Computed values

| formula | space group | system | theory | remark | result |
|---|---|---|---|---|---|
| TS2 (aqueous Si–Sn cleavage by HF2⁻, SiH2(OH)-SnH3 cluster model of SiGeSn) | - | 3 further explicit waters, etchant at 1 mol/L, direct path with no adduct; at this point: Si-F forms and H transfer | ωB97M-V/SMD//B3LYP-D4 | - | partial charge on the central Si from IAO population analysis 1.42 e; IAO partial charge of the leaving tin atom -0.08 e; WBI of the forming Si–F bond 0.20 |
| Ge (Fd-3m) with Sb on 1.85% of the Ge sites (8.1×10²⁰ cm⁻³) | - | periodic array of neutral dopants, at the undoped r2SCAN lattice, no spin-orbit coupling, conduction band edge taken at L | HSE06 on r2SCAN geometries | not checked against measurements | doping-induced valence band edge shift (aligned at the host cores) -0.070 eV; retained spectral weight at the valence band maximum (VBM) 99 %; Sb character of the VBM 2.7 %; conduction-band shift ΔEc relative to the undoped crystal, aligned at the host cores -0.098 eV; spectral weight retained by the conduction band edge 99 %; fraction of the conduction band edge state on antimony 3.5 % |
| sixfold-coordinated site on the α-AlF3 (01-12) surface | - | ligand transfer F* + AlCl(CH3)2 → CH3* + AlFCl(CH3), which hands CH3 to a top Al atom (originally bonded to 6 F), lateral cell area of 1.92 nm² | HSE06-D3(BJ)//r2SCAN+rVV10 | r2SCAN+rVV10 missed its lab check on barriers; a higher saddle may lie on the way; a lower path may exist; the barrier may be largely the molecule's release from another site; the saddle may be that of another motion | forward activation barrier starting from the adsorbed reactant 1.49 eV; transition-state energy vs. reactants at infinite separation -0.65 eV; energy barrier of the back reaction from the adsorbed products 1.95 eV; overall activation barrier including product desorption (maximum energy increase from any state to a subsequent one) 2.73 eV |
| elementary step CHNH* + * → HCN* + H* on NiSi2(111) with Si termination | - | - | rev-vdW-DF2 | this method missed its lab check | transition-state energy relative to the adsorbed reactant 1.49 eV |
| amorphous In2O3 | - | O atom (bonded to 5 In; to 4 In without the defect; 3.41 Å from the defect) at interstitial H (charge +1; as a hydroxyl; nearest metals In at 2.5 Å, In at 2.6 Å, In at 2.7 Å, In at 2.7 Å and In at 2.7 Å) | r²SCAN | such values missed their lab check; a learned potential made the glass | NQCC C_Q for ¹⁷O 2.57 MHz; electric-field-gradient (EFG) asymmetry η 0.63 |
| a-SiO2 with an OH site density of 4.1 sites/nm² | - | TiCl4 adsorbed on a full inhibitor layer of acetic acid (bound by AcOH + OH* → C2H3O2* + H2O; 3.4 per nm²), less one molecule per cell,, lateral cell area: 1.45 nm² | r2SCAN+rVV10 | one patch of a glass that a learned potential made; the slab has a lower form | nearest-neighbor distance from the molecule's Ti to inhibitor O 2.12 Å; height of the precursor Ti atom above the topmost heavy atom of the undisturbed layer 0.6 Å; sum of the Bader net atomic charges over the adsorbed molecule -0.07 e |
| alpha-Al2O3 | R-3c | Ga on Al's site, charge -2, Ga relaxed off the site, no free-carrier scattering, 1e20 defects/cm³, averaged over directions | r2SCAN + T-matrix and Boltzmann transport | this method missed its lab check on dopants that give free carriers; the defect's scattering is probably a little low; may not be converged in the phonon mesh | lattice contribution to the thermal conductivity at 200 K 42.3 W/m-K; lattice contribution to the thermal conductivity at 400 K 20.2 W/m-K; lattice contribution to the thermal conductivity at 600 K 14.1 W/m-K |
| ferroelectric orthorhombic HfO2 | - | vanadium in an interstitial position, at the lowest point of the migration energy curve | HSE | depends on the cell's size; not checked against measurements | relaxation volume (charge state +2, electron reservoir at the VBM) 19.0 Å^3; V_rel (q = +2, EF = CBM) 21.8 Å^3 |
| V(100) substrate with a pseudomorphic Cu coating | - | - | r2SCAN+rVV10 | this method missed its lab check on wetting; the slab's magnetism may be an artefact | wetting energy per atom for monolayer 1 (relative to unstrained bulk metal, negative if wetting is favorable) -0.11 eV; layer-resolved formation energy per atom, ML 2, relative to unstrained bulk metal -0.12 eV; layer-resolved formation energy per atom, ML 3, relative to unstrained bulk metal 0.09 eV; surface energy change Δγ at 1 ML, with the film metal referenced to its bulk -0.20 J/m2; monolayer binding energy per adatom, relative to atoms in vacuum, for the first ML (> 0 if bound) 4.25 eV; energy per atom for the first ML to go subsurface, under the outermost substrate layer 0.48 eV |
| Si(100)-(2×1), with one H on each dimer atom | - | etch step (*Si)2(*SiH)CF + HF(g) → (*Si)2CHF + *SiHF (HF breaking the C-Si dimer bond; C in place of the reacting Si atom), 1.18 nm² cell | transition-state theory on HSE06-D3(BJ)//r2SCAN+rVV10 with a ωB97M-V cluster correction | r2SCAN+rVV10 missed its lab check on barriers | log10 of the forward rate per vacant site (s⁻¹) from the gas at a reactant partial pressure of 1 Torr and 25 °C -23.8; log10 of the forward rate per vacant site (s⁻¹) from the gas at a reactant partial pressure of 1 Torr and 250 °C -12.1; log10 of the forward rate per vacant site (s⁻¹) from the gas at a reactant partial pressure of 1 Torr and 600 °C -5.8; log10 of the rate constant in s⁻¹ for reaction from the adsorbed state at 25 °C -18.3; log10 of the rate constant in s⁻¹ for reaction from the adsorbed state at 250 °C -5.0 |
| MgO | Fm-3m, cubic | (001)[100] shear loading, all other σij = 0 | RPBE | - | τ_true at shear strain γ = 21% 23.2 GPa; τ_true at shear strain γ = 24.5% 22.6 GPa |
| one H2O molecule on free-standing monolayer 1H-WS2 with two S vacancies, one in each face and as close as they can be | - | - | RPBE-D3(0) on r2SCAN+rVV10 geometries | r2SCAN+rVV10 missed its lab check on the few such cases measured; the molecule can also react with the sheet | physisorption energy E_phys (negative if exothermic) -0.273 eV |
| gas-phase reaction Ti(CH3CH(CH3)O)4 → Ti(CH3CH(CH2)O)(CH3CH(CH3)O)2 + CH3CH(CH3)OH | - | - | r2SCAN+rVV10//PBE0-D3(BJ) | not checked against measurements | 298 K enthalpy of reaction 225.6 kJ/mol |
| RuAl | Pm-3m, cubic | under uniaxial tension along [211], all other stress components relaxed | r²SCAN | - | Young's modulus E in the linear elastic regime 306 GPa |
| NiSi | Pnma, orthorhombic | interstitial N diffusion, along the fastest direction [100], p(N2) = 1 bar, assuming a dilute solution and no compound formation | r2SCAN + harmonic transition-state theory | not checked against measurements; one hop wasn't confirmed by a DFT saddle, so a barrier may be higher; reaching this path from the most stable site may cost more | common logarithm of the permeability coefficient in atoms per metre per second at 100 °C -19.7; common logarithm of the permeability coefficient in atoms per metre per second at 400 °C -3.2; common logarithm of the permeability coefficient in atoms per metre per second at 800 °C 4.5 |
| In-Ga-Zn oxide (amorphous, 3:1:2 metal atomic ratio) | - | H atom (of a hydroxyl; nearest O at 0.999 and 1.62 Å; its O has In at 2.20 Å (which has 6 O), In at 2.20 Å (4 O), In at 2.25 Å (6 O)) at an O vacancy holding two H (charge +2; as one H on metal and a hydroxyl; the missing O was bonded to 2 In, 1 Ga and 1 Zn; nearest metals In at 2.0 Å, In at 2.2 Å, Ga at 2.2 Å, Zn at 2.9 Å and Ga at 3.4 Å) | HSE06 on r2SCAN geometries | such values missed their lab check, which had only other elements; a learned potential made the glass | nuclear quadrupole coupling constant C_Q of ²H 0.193 MHz; electric-field-gradient (EFG) asymmetry η 0.06 |
| exchange reaction RuOF4(g) + Si2H6(g) → RuH(O)F3(g) + SiH3SiH2F(g) | - | - | ωB97M-V//ωB97X-D3(BJ) | not checked against measurements; a species has a lower, rearranged form | H(products) − H(reactants) at 298 K -158.6 kJ/mol; reaction free energy ΔG at 100 °C and 1 bar -170.5 kJ/mol; reaction free energy ΔG at 200 °C and 1 bar -173.4 kJ/mol; reaction free energy ΔG at 300 °C and 1 bar -176.3 kJ/mol; reaction free energy ΔG at 400 °C and 1 bar -179.1 kJ/mol |
| clean Ru(0001) | - | bis(cyclopentadienyl)ruthenium adsorbed on a full inhibitor layer of butanal (bound by butanal → C4H7O* + ½ H2; 3.8 per nm²), lateral cell area: 1.57 nm² | transition-state theory on rev-vdW-DF2//r2SCAN+rVV10 | not checked against measurements; with estimated vibrations | activation energy of non-dissociative desorption at 250 °C (Arrhenius) 0.50 eV; decadic logarithm of the molecular desorption rate constant in s⁻¹ at 150 °C 10.3; decadic logarithm of the molecular desorption rate constant in s⁻¹ at 250 °C 11.5; decadic logarithm of the molecular desorption rate constant in s⁻¹ at 350 °C 12.2 |
| Mn-decorated Σ3(111)/[1-10] coherent twin GB in fcc-Cu | - | substitutional solute on the Cu site, 3.01 atoms nm⁻² | PBEsol + Landauer transport | the same calculation in r2SCAN missed its lab check on pure metals' clean boundaries; the solute hardly binds there; the solute's site lies off the boundary plane; what a magnetic solute adds depends strongly on the functional; may not be converged | spin-up areal resistance 0.121 fΩ m²; RA_↓ 0.669 fΩ m² |
| Mo(C6H6)2 adsorbed on Mo(110) already carrying 1.1 C6H6 adsorbates per square nanometre | - | simulation cell of 1.75 nm² in the surface plane | rev-vdW-DF2 | - | shortest C–Mo bond length between adsorbate and surface 2.27 Å; longest Mo-C bond length in the adsorbate 2.53 Å; d_max(C-C) within the adsorbate 1.49 Å |
| [AlF5(H2O)]2- in aqueous media | - | octahedral coordination, spin singlet | ωB97M-V/SMD//B3LYP-D4 with no outer waters | - | smallest WBI between Al and a bonded F atom 0.43; greatest Wiberg index W(Al–F) 0.46; Wiberg bond order between Al and coordinated water 0.23 |
| Ge(100) (2×1) reconstructed surface with every dimer atom capped by one H | - | reaction Ge-H* + SiH2Cl2 → Ge-Cl* + SiH3Cl, A = 1.28 nm², P = 10 Pa | transition-state theory on ωB97M-V//r2SCAN+rVV10 | r2SCAN+rVV10 missed its lab check on sticking probabilities | Ea(from adsorbed state, 250 °C) in the Arrhenius rate law 1.56 eV; log10 of the first-order rate constant for reaction of the adsorbed species, in s⁻¹, at 250 °C -2.7; base-10 logarithm of the reverse rate coefficient in s⁻¹ at 250 °C -0.5; log10 of the probability of reaction per gas-surface collision at 250 °C -15.5 |
| gas-phase reaction SbH2(SiMe3) → SbH + SiHMe3 | - | - | ωB97M-V//PBE0-D3(BJ) | not checked against measurements | molar enthalpy of reaction, Δ_rH_m, at 298 K 118.4 kJ/mol; free energy change ΔG for the reaction at 298 K, 1 bar 80 kJ/mol; free energy change ΔG for the reaction at 500 K, 1 bar 54 kJ/mol; free energy change ΔG for the reaction at 700 K, 1 bar 27 kJ/mol |
| H-precovered 4H-SiC(0001) surface with bilayer steps, bare only where the reaction needs open sites | - | reaction GeH4(g) → GeH3* + H* (dissociative adsorption; GeH3 goes to the C atom and H to the Si atom) at an atom of a step's edge and the lower terrace's nearest (bare C and bare Si), 2.62 nm² slab cell | transition-state theory on rev-vdW-DF2//r2SCAN+rVV10 | r2SCAN+rVV10 missed its lab check on barriers; a barrierless path may exist; a lower path may exist | log10 of the rate in s⁻¹ per unoccupied site for gas-phase reactant at 1 Torr crossing the barrier at 1100 °C 4.0; log10 of the rate in s⁻¹ per unoccupied site for gas-phase reactant at 1 Torr crossing the barrier at 1350 °C 4.0; log10 of the rate in s⁻¹ per unoccupied site for gas-phase reactant at 1 Torr crossing the barrier at 1600 °C 4.1 |
| β-Si3N4 | - | In-on-Si substitution, charge state -1, free-carrier scattering neglected, defect concentration 1 × 10²⁰ cm⁻³, directionally averaged | r2SCAN + T-matrix and Boltzmann transport | this method missed its lab check on dopants that give free carriers; the defect's scattering is probably a little low; may not be converged in the phonon mesh; this method makes the pure crystal's conductivity far too high; a defect's relative effect may be much too large | relative decrease in lattice thermal conductivity κL at 300 K 69 % |
| a-In-Zn-O (In:Zn = 1:5) containing an Cl_i defect | - | at a site where it rests at charge -1 as a chloride ion, with Cl bonded to Zn at 2.55 Å, In at 2.55 Å, Zn at 2.77 Å, Zn at 2.81 Å, Fermi level at the conduction band minimum, against ½Cl2 | HISS | a learned potential made the glass; not checked against measurements; one site in one model; includes a lasting rearrangement of the glass | energy of formation for charge state -1 -1.62 eV |
| In-Ga-Zn oxide (amorphous, 2:3:1 metal atomic ratio) | - | O atom (bonded to 2 In and 1 Ga; 3.72 Å from the defect) at an O vacancy (charge 0; the missing O was bonded to 1 In, 1 Ga and 1 Zn; nearest metals Ga at 1.4 Å, Zn at 2.0 Å, In at 2.0 Å, In at 3.3 Å and Zn at 3.4 Å) | LAK on r2SCAN geometries | such values missed their lab check; a learned potential made the glass | NQCC C_Q for ¹⁷O 4.21 MHz |
| clean Si0.25Ge0.75(001)-2×1 | - | band of the antisymmetric Ge-H stretch of GeH3 bonded to Si (one mode per cell) at the reacting site after the step GeH4(g) → GeH3* + H* (at the two atoms of one dimer (bare Si and bare Si)), lateral cell size 2.5 nm² | GGA-PBEsol | the product may have lower forms | mean bond length ⟨r⟩ of the stretching bonds 1.536 Å |
| fcc Cu(111) / ≈10 Å melt-quenched a-Ti2ON / fcc Cu(111) | - | lowest-energy of 3 small models, layers bottom-up, close-packed directions parallel, leads aligned | r2SCAN + Landauer transport | this method missed its lab check on sharp joins of pure metals; a learned potential made the glass | spin-up areal resistance 7.96 fΩ m²; RA_↓ 8.21 fΩ m² |
| amorphous In-Ga oxide (In:Ga = 1:2) | - | In atom (bonded to 6 O; to 5 O without the defect; 4.00 Å from the defect) at interstitial H (charge -1; as a hydroxyl; nearest metals In at 2.6 Å, In at 2.8 Å, Ga at 2.9 Å, Ga at 3.0 Å and Ga at 3.4 Å) | LAK on r2SCAN geometries | such values missed their lab check, which had only other elements; a learned potential made the glass; metals trap two of the electrons, and in HSE06 such forms are almost never as stable as charge +1 | ¹¹⁵In quadrupole coupling C_Q (eQV_zz/h) -230 MHz |
| hydrogen-free a-SiOC containing 9 at.% carbon (Si42C10O64 cell) | - | one CH4 molecule, in the ring of 12 Si, 1 C and 11 O forming one cell's limiting constriction, whose centre lies 2.7 Å from the nearest atom of the undistorted network, shortest contact 2.16 Å for H···O | r2SCAN on r2SCAN+rVV10 geometries | not checked against measurements; the glass is a bond-switching model | overall permeation barrier along the optimal minimum-energy path (MEP) through the glass, referenced to the isolated gas species 0.23 eV; diffusion energy barrier ΔE_diff (top of the easiest pathway through the glass, with the lowest-energy site as zero) 0.33 eV |
| a-In-Zn-O (In:Zn = 1:1) containing an H_i defect | - | charge -1, hydroxyl O bonded to Zn at 2.14 Å and In at 2.19 and 2.23 Å, next O at 1.48 Å from H | r²SCAN | a learned potential made the glass; this method's wavenumbers just missed their lab check | harmonic O-H stretching frequency 2530 cm-1; O-H bond length 1.022 Å; Bader net charge on hydrogen 0.62 e |